According to r2SCAN, the neutral Va_Pt defect in Ba₂PtSi in R3m, rhombohedral (28-atom host supercell, chemical potentials taken from the elemental phases) has an E_f of 2.43 eV.
According to r²SCAN+rVV10, the neutral Va_Cu defect in Cu₂MoSe₄ in I-42m, tetragonal (35-atom host supercell, chemical potentials taken from the elemental phases) has an E_f of 1.40 eV.
At the HSE06 level, the neutral Hgᵢ defect in ordered Mg₀.₂₅Cd₀.₅Hg₀.₂₅S in Pm, monoclinic (32-atom host supercell, chemical potentials taken from the elemental phases) (remark: doubtful: it includes the strain energy of another functional's geometry) shows an E_f of 2.25 eV.
At the HSE06 level, the neutral Va_Mg defect in ordered Mg₀.₅Zn₀.₅TiPd₂ in R-3m, rhombohedral (32-atom host supercell, chemical potentials taken from the elemental phases) (remark: doubtful: it includes the strain energy of another functional's geometry) shows an E_f of 2.18 eV.
According to HSE06, the neutral Va_Al defect (site 2 of 2) in ordered Sc₀.₆₂₅Al₀.₃₇₅N in P4mm, tetragonal (32-atom host supercell, chemical potentials taken from the elemental phases) (remark: doubtful: it includes the strain energy of another functional's geometry) has an E_f of 8.71 eV.
At the LDA level, the neutral Va_Sn defect (site 2 of 2) in ordered Sn₀.₅Si₁.₅GeC in P3m1, trigonal (48-atom host supercell, chemical potentials taken from the elemental phases) (remark: doubtful: it includes the strain energy of another functional's geometry) shows an E_f of 0.72 eV.
According to HSE06, the neutral Al_Ni defect (site 1 of 2) in Al₅Co₂Ni₂Pt in P4mm, tetragonal (40-atom host supercell, chemical potentials taken from the elemental phases) (remark: doubtful: it includes the strain energy of another functional's geometry) has an E_f of 2.14 eV.
At the r2SCAN level, the neutral Hfᵢ defect in HfS₆TaZr in P312, trigonal (27-atom host supercell, chemical potentials taken from the elemental phases) (remark: doubtful: it includes the strain energy of another functional's geometry) shows an E_f of -1.92 eV.
According to r²SCAN-L, the neutral Sn_Bi defect in BiLa₆Sn in P4/mmm, tetragonal (32-atom host supercell, chemical potentials taken from the elemental phases) (remark: doubtful: it includes the strain energy of another functional's geometry) has an E_f of 0.15 eV.
At the PBEsol level, a neutral As-on-Se antisite (site 1 of 2) in Y4AuAsSe2 in P2/m (32-atom cell, from the pure elements) shows an E_f of 0.76 eV.
According to rev-vdW-DF2, the neutral Sn_Nb defect (site 1 of 2) in HfNb₂S₈Sn in P2/m, monoclinic (24-atom host supercell, chemical potentials taken from the elemental phases) (remark: doubtful: it includes the strain energy of another functional's geometry) has an E_f of 2.38 eV.
According to r²SCAN+SOC, a neutral Ca-on-Pt antisite (site 1 of 3) in Ca2Pt4Al3Si in P-4m2 (30-atom cell, from the pure elements) (remark: doubtful: it includes the strain energy of another functional's geometry) has an E_f of 3.09 eV.
At the SevenNet-l3i5 (machine-learned potential) level, the neutral Ti_Rh defect in Al₂Fe₂IrRhTi₂ in P-4m2, tetragonal (32-atom host supercell, chemical potentials taken from the elemental phases) shows an E_f of 1.83 eV.
According to PET-OMat-S (machine-learned potential), the neutral Ga_Te defect in Ga₂STe₂ in Imm2, orthorhombic (35-atom host supercell, chemical potentials taken from the elemental phases) has an E_f of 1.50 eV.
According to PET-OMAD-S (machine-learned potential), a neutral Au-on-In antisite in Au8CuIn2 in Immm (33-atom cell, from the pure elements) has an E_f of 0.62 eV.
At the LDA level, a neutral Sc interstitial in Sc3Si5 in P31m (24-atom cell, Sc-rich) (remark: doubtful: it includes the strain energy of another functional's geometry) shows an E_f of 0.97 eV.
At the optB88-vdW level, the neutral Va_In defect in AuIn₂Na₃ in Fd-3m, cubic (24-atom host supercell, chemical potentials taken from the elemental phases) (remark: doubtful: it includes the strain energy of another functional's geometry) shows an E_f of 0.98 eV.
At the SCAN+rVV10 level, the neutral Siᵢ defect in IrPtSi in F-43m, cubic (48-atom host supercell, chemical potentials taken from the elemental phases) (remark: doubtful) shows an E_f of -0.19 eV.
According to MACE-MPA-0 (machine-learned potential), the neutral Va_In defect (next to 3 S) in In₆S₂Se₃ in C2/m, monoclinic (33-atom host supercell, chemical potentials taken from the elemental phases) has an E_f of 0.40 eV.
At the HSE06 level, the neutral Hᵢ defect in ordered Cd₀.₆Zn₀.₄S₀.₄Te₀.₆ in Cm, monoclinic (30-atom host supercell, chemical potentials taken from the elemental phases) (remark: doubtful: it includes the strain energy of another functional's geometry) shows an E_f of 1.37 eV.
At the r²SCAN+D3(BJ) level, the neutral Zn_Mg defect in ordered CaMg₁.₅Zn₀.₅ in R-3m, rhombohedral (24-atom host supercell, chemical potentials taken from the elemental phases) shows an E_f of -0.14 eV.
According to LDA, the neutral Ti_Zn defect (next to 1 Ti, 6 Zn and 7 Zr) in TiZn₆Zr₅ in Cmmm, orthorhombic (36-atom host supercell, chemical potentials taken from the elemental phases) (remark: doubtful: it includes the strain energy of another functional's geometry) has an E_f of 0.90 eV.
At the SevenNet-l3i5 (machine-learned potential) level, the neutral As_Se defect in AsSc₂Se in P4/mmm, tetragonal (32-atom host supercell, chemical potentials taken from the elemental phases) shows an E_f of 0.65 eV.
At the r2SCAN level, the neutral Va_Np defect in B₂Np in P6/mmm, hexagonal (24-atom supercell, B-rich conditions) (remark: doubtful) shows an E_f of 2.41 eV.
According to r²SCAN+SOC, the neutral Va_Sc defect (6-fold site) in GeN₂Sc₃ in P6₃/mmc, hexagonal (36-atom host supercell, chemical potentials taken from the elemental phases) (remark: doubtful: it includes the strain energy of another functional's geometry) has an E_f of 4.57 eV.
According to HSE06, the neutral Ir_Ni defect in Ir₆NiRu in P4/mmm, tetragonal (32-atom host supercell, chemical potentials taken from the elemental phases) (remark: doubtful: it includes the strain energy of another functional's geometry) has an E_f of -0.64 eV.
At the PBEsol level, a neutral Se interstitial in Pb7S5SeTe in Imm2 (28-atom cell, from the pure elements) (remark: doubtful: the cell may not be fully relaxed) shows an E_f of 1.29 eV.
At the MACE-MPA-0 (machine-learned potential) level, the neutral Ba_Sr defect in Ba₃Sb₃Sr₂ in P6₃/mcm, hexagonal (32-atom host supercell, chemical potentials taken from the elemental phases) shows an E_f of 0.01 eV.
According to HSE06, the neutral Pt_Cu defect (next to 3 Al, 6 Cu and 3 Pt) in AlCu₃Pt in R3m, rhombohedral (35-atom host supercell, chemical potentials taken from the elemental phases) (remark: doubtful: it includes the strain energy of another functional's geometry) has an E_f of -1.14 eV.
At the PBEsol level, the neutral Va_Au defect in Al₃AuZr₂ in R-3m, rhombohedral (48-atom host supercell, chemical potentials taken from the elemental phases) shows an E_f of 2.99 eV.
According to HSE06, the neutral Va_Ta defect in PdTa₂ in Fmmm, orthorhombic (27-atom supercell, Ta-rich conditions) (remark: doubtful: it includes the strain energy of another functional's geometry) has an E_f of 2.79 eV.
According to PBEsol, a neutral Se vacancy (site 3 of 4) in MgPbSn4Se6 in P2/m (24-atom cell, from the pure elements) has an E_f of 2.18 eV.